First-principles data

ReCoNi₂ (Pmmn, #59) by r²SCAN → net moment 0.0 μB per atom
GdBeB (P6̄m2, #187) by r²SCAN → net moment 2.4 μB per atom
CrSbPo (Pca2₁, #29) by r2SCAN+rVV10 → net moment 1.0 μB per atom
CsInS₂ (R3̄m, #166) by r2SCAN+rVV10 → net moment 0.0 μB per atom
LiMg₃Sn₂ (Pn3̄m, #224) by GGA-PBE → net moment 0.0 μB per atom
Sc₂Pb (Pnma, #62) by r²SCAN (remark: the magnetic order is undecided) → net moment 0.0 μB per atom
ThRu₂Si₂ (P4/nmm, #129) by r²SCAN → net moment 0.0 μB per atom
CaNb₂O₄ (Pmc2₁, #26) by r²SCAN → net moment 0.0 μB per atom
LaNb₃O₆ (Immm, #71) by r²SCAN → net moment 0.1 μB per atom
SrPt2As2 (P4/nmm) by r²SCAN → net moment 0.0 μB per atom
Sb₆O₁₃ (Imm2, #44) by r²SCAN → net moment 0.0 μB per atom
Mg₂GeO₄ (Fd3̄m, #227) by GGA-PBE → net moment 0.0 μB per atom
Al₃O₃N (Ima2, #46) by r²SCAN → net moment 0.0 μB per atom
HgTh₂N₂S₂ (C2/m, #12) by r2SCAN+rVV10 → net moment 0.0 μB per atom
KOsO₃ (Pm3̄m, #221) by r²SCAN → net moment 0.0 μB per atom
KZnAs (P6₃/mmc, #194) by HSEsol → net moment 0.0 μB per atom